Computed values

Q: What does ωB97M-V/SMD//B3LYP-D4 give for the aqueous cleavage of the Ge-O bond of Ge(OH)F2-OGe(OH)3 (a cluster model of GeO2) by HF2⁻ (3 further explicit waters, etchant at 1 mol/L, associative path) (remark: this method missed its lab check)?
A: The electronic energy of the fourth transition state relative to the separated reactants (Ge-F forms and H transfer) is -100.3 kJ/mol, the relative electronic energy of intermediate 4 (adduct, separated reactants = 0) is -139.8 kJ mol⁻¹, the electronic energy of transition state 5 (H transfer) vs. separated reactants is -126.4 kJ mol⁻¹, the electronic energy of INT5 (adduct) relative to the isolated reactants is -140.8 kJ mol⁻¹ and the ΔE$_{el}$ of the sixth saddle point vs. separated reactants, Ge-O breaks is -114.8 kJ mol⁻¹.